Relaxed structures from a DFT study of an ordered alloy with Y on 1 of 16 Cu sites in Cu (Fm-3m); neutral Cu15Y cell of symmetry Im-3m, in tension along [110]

They can include metastable forms, forms that only their symmetry keeps from distorting, and reference structures, such as a clean host or a free molecule. Many lattices were held, and may come from another functional.

The crystal with its guest (Cu15Y), relaxed in r2SCAN with the lattice free:
{"group": "Im-3m", "cell": {"a": 7.366}, "sites": [["Cu", "6b", 0, 0, 0.5], ["Cu", "24h", 0, 0.2608, 0.2608], ["Y", "2a", 0, 0, 0]]}

The crystal with its guest (Cu15Y), relaxed in r2SCAN with its tensile strain held at 1% and its other strains free:
{"group": "Fmmm", "cell": {"a": 7.303, "b": 10.429, "c": 10.521}, "sites": [["Cu", "4b", 0, 0, 0.5], ["Cu", "8c", 0, 0.25, 0.25], ["Cu", "8h", 0, 0.2392, 0.5], ["Cu", "8i", 0, 0, 0.26], ["Cu", "32p", 0.2392, 0.1304, 0.3691], ["Y", "4a", 0, 0, 0]]}

The crystal with its guest (Cu15Y), relaxed in r2SCAN with its tensile strain held at 2.5% and its other strains free:
{"group": "Fmmm", "cell": {"a": 7.198, "b": 10.457, "c": 10.677}, "sites": [["Cu", "4b", 0, 0, 0.5], ["Cu", "8c", 0, 0.25, 0.25], ["Cu", "8h", 0, 0.2393, 0.5], ["Cu", "8i", 0, 0, 0.2588], ["Cu", "32p", 0.2392, 0.1305, 0.3684], ["Y", "4a", 0, 0, 0]]}

The crystal with its guest (Cu15Y), relaxed in r2SCAN with its tensile strain held at 5% and its other strains free:
{"group": "Fmmm", "cell": {"a": 7.011, "b": 10.518, "c": 10.937}, "sites": [["Cu", "4b", 0, 0, 0.5], ["Cu", "8c", 0, 0.25, 0.25], ["Cu", "8h", 0, 0.2395, 0.5], ["Cu", "8i", 0, 0, 0.2563], ["Cu", "32p", 0.239, 0.1307, 0.3672], ["Y", "4a", 0, 0, 0]]}

The crystal with its guest (Cu15Y), relaxed in r2SCAN with its tensile strain held at 7.5% and its other strains free:
{"group": "Fmmm", "cell": {"a": 6.798, "b": 10.607, "c": 11.198}, "sites": [["Cu", "4b", 0, 0, 0.5], ["Cu", "8c", 0, 0.25, 0.25], ["Cu", "8h", 0, 0.2399, 0.5], ["Cu", "8i", 0, 0, 0.2535], ["Cu", "32p", 0.2382, 0.1307, 0.3662], ["Y", "4a", 0, 0, 0]]}

The crystal with its guest (Cu15Y), relaxed in r2SCAN with its tensile strain held at 3.75% and its other strains free:
{"group": "Fmmm", "cell": {"a": 7.108, "b": 10.485, "c": 10.807}, "sites": [["Cu", "4b", 0, 0, 0.5], ["Cu", "8c", 0, 0.25, 0.25], ["Cu", "8h", 0, 0.2394, 0.5], ["Cu", "8i", 0, 0, 0.2576], ["Cu", "32p", 0.2391, 0.1306, 0.3678], ["Y", "4a", 0, 0, 0]]}

The crystal with its guest (Cu15Y), relaxed in r2SCAN with its tensile strain held at 4.37% and its other strains free:
{"group": "Fmmm", "cell": {"a": 7.062, "b": 10.5, "c": 10.872}, "sites": [["Cu", "4b", 0, 0, 0.5], ["Cu", "8c", 0, 0.25, 0.25], ["Cu", "8h", 0, 0.2394, 0.5], ["Cu", "8i", 0, 0, 0.257], ["Cu", "32p", 0.239, 0.1306, 0.3675], ["Y", "4a", 0, 0, 0]]}

The crystal with its guest (Cu15Y), relaxed in r2SCAN with its tensile strain held at 6.88% and its other strains free:
{"group": "Fmmm", "cell": {"a": 6.854, "b": 10.582, "c": 11.133}, "sites": [["Cu", "4b", 0, 0, 0.5], ["Cu", "8c", 0, 0.25, 0.25], ["Cu", "8h", 0, 0.2398, 0.5], ["Cu", "8i", 0, 0, 0.2541], ["Cu", "32p", 0.2383, 0.1307, 0.3664], ["Y", "4a", 0, 0, 0]]}

The crystal with its guest (Cu15Y), relaxed in r2SCAN with its tensile strain held at 5.75% and its other strains free:
{"group": "Fmmm", "cell": {"a": 6.949, "b": 10.541, "c": 11.016}, "sites": [["Cu", "4b", 0, 0, 0.5], ["Cu", "8c", 0, 0.25, 0.25], ["Cu", "8h", 0, 0.2396, 0.5], ["Cu", "8i", 0, 0, 0.2554], ["Cu", "32p", 0.2387, 0.1306, 0.3669], ["Y", "4a", 0, 0, 0]]}

The crystal with its guest (Cu15Y), relaxed in r2SCAN with its tensile strain held at 6.25% and its other strains free:
{"group": "Fmmm", "cell": {"a": 6.908, "b": 10.558, "c": 11.068}, "sites": [["Cu", "4b", 0, 0, 0.5], ["Cu", "8c", 0, 0.25, 0.25], ["Cu", "8h", 0, 0.2396, 0.5], ["Cu", "8i", 0, 0, 0.2549], ["Cu", "32p", 0.2386, 0.1307, 0.3667], ["Y", "4a", 0, 0, 0]]}

The crystal with its guest (Cu15Y), relaxed in PBEsol with the lattice free:
{"group": "Im-3m", "cell": {"a": 7.331}, "sites": [["Cu", "6b", 0, 0, 0.5], ["Cu", "24h", 0, 0.26, 0.26], ["Y", "2a", 0, 0, 0]]}

The crystal with its guest (Cu15Y), relaxed in PBEsol with its tensile strain held at 1% and its other strains free:
{"group": "Fmmm", "cell": {"a": 7.268, "b": 10.379, "c": 10.471}, "sites": [["Cu", "4b", 0, 0, 0.5], ["Cu", "8c", 0, 0.25, 0.25], ["Cu", "8h", 0, 0.24, 0.5], ["Cu", "8i", 0, 0, 0.2594], ["Cu", "32p", 0.2401, 0.13, 0.3696], ["Y", "4a", 0, 0, 0]]}

The crystal with its guest (Cu15Y), relaxed in PBEsol with its tensile strain held at 2.5% and its other strains free:
{"group": "Fmmm", "cell": {"a": 7.169, "b": 10.402, "c": 10.627}, "sites": [["Cu", "4b", 0, 0, 0.5], ["Cu", "8c", 0, 0.25, 0.25], ["Cu", "8h", 0, 0.2401, 0.5], ["Cu", "8i", 0, 0, 0.2581], ["Cu", "32p", 0.24, 0.1301, 0.3688], ["Y", "4a", 0, 0, 0]]}

The crystal with its guest (Cu15Y), relaxed in PBEsol with its tensile strain held at 5% and its other strains free:
{"group": "Fmmm", "cell": {"a": 6.991, "b": 10.452, "c": 10.886}, "sites": [["Cu", "4b", 0, 0, 0.5], ["Cu", "8c", 0, 0.25, 0.25], ["Cu", "8h", 0, 0.2403, 0.5], ["Cu", "8i", 0, 0, 0.2557], ["Cu", "32p", 0.2396, 0.1302, 0.3677], ["Y", "4a", 0, 0, 0]]}

The crystal with its guest (Cu15Y), relaxed in PBEsol with its tensile strain held at 7.5% and its other strains free:
{"group": "Fmmm", "cell": {"a": 6.783, "b": 10.533, "c": 11.145}, "sites": [["Cu", "4b", 0, 0, 0.5], ["Cu", "8c", 0, 0.25, 0.25], ["Cu", "8h", 0, 0.2407, 0.5], ["Cu", "8i", 0, 0, 0.253], ["Cu", "32p", 0.2389, 0.1303, 0.3668], ["Y", "4a", 0, 0, 0]]}

The crystal with its guest (Cu15Y), relaxed in PBEsol with its tensile strain held at 10% and its other strains free:
{"group": "Fmmm", "cell": {"a": 6.534, "b": 10.675, "c": 11.404}, "sites": [["Cu", "4b", 0, 0, 0.5], ["Cu", "8c", 0, 0.25, 0.25], ["Cu", "8h", 0, 0.2418, 0.5], ["Cu", "8i", 0, 0, 0.2503], ["Cu", "32p", 0.2376, 0.1305, 0.3663], ["Y", "4a", 0, 0, 0]]}

The crystal with its guest (Cu15Y), relaxed in PBEsol with its tensile strain held at 3.75% and its other strains free:
{"group": "Fmmm", "cell": {"a": 7.081, "b": 10.424, "c": 10.756}, "sites": [["Cu", "4b", 0, 0, 0.5], ["Cu", "8c", 0, 0.25, 0.25], ["Cu", "8h", 0, 0.2402, 0.5], ["Cu", "8i", 0, 0, 0.257], ["Cu", "32p", 0.2399, 0.1302, 0.3683], ["Y", "4a", 0, 0, 0]]}

The crystal with its guest (Cu15Y), relaxed in PBEsol with its tensile strain held at 4.37% and its other strains free:
{"group": "Fmmm", "cell": {"a": 7.036, "b": 10.438, "c": 10.82}, "sites": [["Cu", "4b", 0, 0, 0.5], ["Cu", "8c", 0, 0.25, 0.25], ["Cu", "8h", 0, 0.2402, 0.5], ["Cu", "8i", 0, 0, 0.2563], ["Cu", "32p", 0.2398, 0.1302, 0.368], ["Y", "4a", 0, 0, 0]]}

The crystal with its guest (Cu15Y), relaxed in PBEsol with its tensile strain held at 6.78% and its other strains free:
{"group": "Fmmm", "cell": {"a": 6.843, "b": 10.508, "c": 11.07}, "sites": [["Cu", "4b", 0, 0, 0.5], ["Cu", "8c", 0, 0.25, 0.25], ["Cu", "8h", 0, 0.2406, 0.5], ["Cu", "8i", 0, 0, 0.2537], ["Cu", "32p", 0.2391, 0.1303, 0.367], ["Y", "4a", 0, 0, 0]]}

The crystal with its guest (Cu15Y), relaxed in PBEsol with its tensile strain held at 6.06% and its other strains free:
{"group": "Fmmm", "cell": {"a": 6.904, "b": 10.484, "c": 10.996}, "sites": [["Cu", "4b", 0, 0, 0.5], ["Cu", "8c", 0, 0.25, 0.25], ["Cu", "8h", 0, 0.2405, 0.5], ["Cu", "8i", 0, 0, 0.2545], ["Cu", "32p", 0.2393, 0.1302, 0.3673], ["Y", "4a", 0, 0, 0]]}

The crystal with its guest (Cu15Y), relaxed in RPBE with the lattice free:
{"group": "Im-3m", "cell": {"a": 7.564}, "sites": [["Cu", "6b", 0, 0, 0.5], ["Cu", "24h", 0, 0.2602, 0.2602], ["Y", "2a", 0, 0, 0]]}

The crystal with its guest (Cu15Y), relaxed in RPBE with its tensile strain held at 1% and its other strains free:
{"group": "Fmmm", "cell": {"a": 7.504, "b": 10.704, "c": 10.804}, "sites": [["Cu", "4b", 0, 0, 0.5], ["Cu", "8c", 0, 0.25, 0.25], ["Cu", "8h", 0, 0.2398, 0.5], ["Cu", "8i", 0, 0, 0.2594], ["Cu", "32p", 0.2398, 0.1301, 0.3694], ["Y", "4a", 0, 0, 0]]}

The crystal with its guest (Cu15Y), relaxed in RPBE with its tensile strain held at 2.5% and its other strains free:
{"group": "Fmmm", "cell": {"a": 7.404, "b": 10.728, "c": 10.964}, "sites": [["Cu", "4b", 0, 0, 0.5], ["Cu", "8c", 0, 0.25, 0.25], ["Cu", "8h", 0, 0.2399, 0.5], ["Cu", "8i", 0, 0, 0.2582], ["Cu", "32p", 0.2398, 0.1302, 0.3687], ["Y", "4a", 0, 0, 0]]}

The crystal with its guest (Cu15Y), relaxed in RPBE with its tensile strain held at 5% and its other strains free:
{"group": "Fmmm", "cell": {"a": 7.226, "b": 10.775, "c": 11.231}, "sites": [["Cu", "4b", 0, 0, 0.5], ["Cu", "8c", 0, 0.25, 0.25], ["Cu", "8h", 0, 0.2399, 0.5], ["Cu", "8i", 0, 0, 0.2555], ["Cu", "32p", 0.2395, 0.1302, 0.3675], ["Y", "4a", 0, 0, 0]]}

The crystal with its guest (Cu15Y), relaxed in RPBE with its tensile strain held at 7.5% and its other strains free:
{"group": "Fmmm", "cell": {"a": 7.023, "b": 10.844, "c": 11.499}, "sites": [["Cu", "4b", 0, 0, 0.5], ["Cu", "8c", 0, 0.25, 0.25], ["Cu", "8h", 0, 0.2402, 0.5], ["Cu", "8i", 0, 0, 0.2524], ["Cu", "32p", 0.2386, 0.1302, 0.3665], ["Y", "4a", 0, 0, 0]]}

The crystal with its guest (Cu15Y), relaxed in RPBE with its tensile strain held at 10% and its other strains free:
{"group": "Fmmm", "cell": {"a": 6.781, "b": 10.962, "c": 11.766}, "sites": [["Cu", "4b", 0, 0, 0.5], ["Cu", "8c", 0, 0.25, 0.25], ["Cu", "8h", 0, 0.241, 0.5], ["Cu", "8i", 0, 0, 0.2496], ["Cu", "32p", 0.2374, 0.1303, 0.3659], ["Y", "4a", 0, 0, 0]]}

The crystal with its guest (Cu15Y), relaxed in RPBE with its tensile strain held at 3.75% and its other strains free:
{"group": "Fmmm", "cell": {"a": 7.317, "b": 10.749, "c": 11.098}, "sites": [["Cu", "4b", 0, 0, 0.5], ["Cu", "8c", 0, 0.25, 0.25], ["Cu", "8h", 0, 0.2398, 0.5], ["Cu", "8i", 0, 0, 0.2568], ["Cu", "32p", 0.2397, 0.1302, 0.3681], ["Y", "4a", 0, 0, 0]]}

The crystal with its guest (Cu15Y), relaxed in RPBE with its tensile strain held at 4.37% and its other strains free:
{"group": "Fmmm", "cell": {"a": 7.274, "b": 10.761, "c": 11.164}, "sites": [["Cu", "4b", 0, 0, 0.5], ["Cu", "8c", 0, 0.25, 0.25], ["Cu", "8h", 0, 0.2399, 0.5], ["Cu", "8i", 0, 0, 0.2562], ["Cu", "32p", 0.2396, 0.1302, 0.3678], ["Y", "4a", 0, 0, 0]]}

The crystal with its guest (Cu15Y), relaxed in RPBE with its tensile strain held at 6.79% and its other strains free:
{"group": "Fmmm", "cell": {"a": 7.081, "b": 10.821, "c": 11.423}, "sites": [["Cu", "4b", 0, 0, 0.5], ["Cu", "8c", 0, 0.25, 0.25], ["Cu", "8h", 0, 0.2401, 0.5], ["Cu", "8i", 0, 0, 0.2533], ["Cu", "32p", 0.2389, 0.1302, 0.3668], ["Y", "4a", 0, 0, 0]]}

The crystal with its guest (Cu15Y), relaxed in RPBE with its tensile strain held at 6.09% and its other strains free:
{"group": "Fmmm", "cell": {"a": 7.14, "b": 10.8, "c": 11.348}, "sites": [["Cu", "4b", 0, 0, 0.5], ["Cu", "8c", 0, 0.25, 0.25], ["Cu", "8h", 0, 0.24, 0.5], ["Cu", "8i", 0, 0, 0.2541], ["Cu", "32p", 0.2391, 0.1302, 0.3671], ["Y", "4a", 0, 0, 0]]}
